Calculated properties

| Crystal | Space group | Case | Theory | Result |
|---|---|---|---|---|
| tetragonal InAl2NP2 | I-4m2 | -1.5% [001] uniaxial strain | r²SCAN | E_strain 0.945 meV/atom; σ_uniaxial (tensile > 0) -1.066 GPa |
| monoclinic BaAg2TiF8 | P2/m | biaxial ε∥ = -0.75%, (100) plane | r²SCAN | E_strain 0.507 meV/atom; mean in-plane stress (negative in compression) -0.688 GPa |
| orthorhombic ZrGeO4 | Cmmm | biaxial ε∥ = -0.8%, (010) plane | PBEsol | E_strain 3.203 meV/atom; mean in-plane stress (negative in compression) -5.542 GPa |
| ThTeF2 | Pmmn | -2.4% uniaxial strain along [001] | Hartree-Fock | E_strain 3.870 meV/atom; σ_uniaxial (tensile > 0) -2.505 GPa |